Calculated properties

| formula | space group | functional | G [GPa] | E-modulus [GPa] |
|---|---|---|---|---|
| B20 CoSi | P213 | r2SCAN | 133 | 337 |
| LuCdB | P-3m1 | r2SCAN | 47 | 119 |
| CsLuTa2O7 | R3 | r2SCAN | 23 | 53 |
| LaOs2B2 | I4/mmm | r2SCAN | 51 | 135 |
| AuIn3Bi | P4/nmm | r2SCAN | 16 | 42 |
| Nd3Pt4Al4 | Immm | PBE | 36 | 97 |
| CoSn-type NiIn | - | r2SCAN | 58.5 | 150 |
| Rb2U3O9 | Pmmm | r2SCAN | 49 | 131 |
| MgNiGa2 | Cmcm | r2SCAN | 45 | 116 |
| Rh4CuAl3 | I4/mmm | r2SCAN | 108 | 278 |
| CsNiInF6 | Imma | r²SCAN+U | 27 | 69 |
| MgBeSi | P4/nmm | r2SCAN | 40 | 104 |
| GdIrSnH2 | P63/mmc | r2SCAN | 43 | 115 |
| KCuTe | P63/mmc | r²SCAN+rVV10 | 23 | 56 |
| Li2BC | P3m1 | r2SCAN | 54 | 134 |
| CuMn2F6 | Pca21 | r²SCAN+U | 35 | 94 |